MACE-MPA-0 (machine-learned potential) predicts that Al_Ga in D03 GaFe3 (site fraction 1/8) has a substitutional energy of -0.38 eV.

DFT-HSE06 gives neutral Va_Al (10-fold site) in Al8Pd4Sr (space group C2/m) (cell size N_atoms = 26) a DOS within ~0.4 eV of EF of 0.293 states/eV per atom.

SG4 gives neutral N_i in ZnAgAu2 (space group P4/mmm) (cell size N_atoms = 32) a DOS within ~0.4 eV of EF of 0.247 states/eV per atom.

DFT-r2SCAN gives YLaPS (space group R3m) a DOS within ~0.4 eV of EF of 0.319 states/eV per atom.

EAM (force field) gives NiPd2CoFe4 (110) (space group P4mm) (d_slab = 3.7 Å) a surface formation energy of 1.71 J/m2.

DFT-HSE06 predicts that AuPdYMg (110) (space group F-43m) (d_slab = 9.6 Å) has a DOS within ~0.2 eV of EF of 0.533 states/eV per atom.

DD-RSH-CAM predicts that Zn_Ga (site 4 of 4) in Ga4SeS3 (space group P-6m2) (site fraction 1/24) (remark: doubtful) has a net μ_spin per cell of 0.500 μB and a largest atomic spin magnetic moment of 0.098 μB.

DFT-r2SCAN predicts that the (010) surface of IrPdSi2 (space group P21/m) (7.0 Å film) has a WF of 4.80 eV.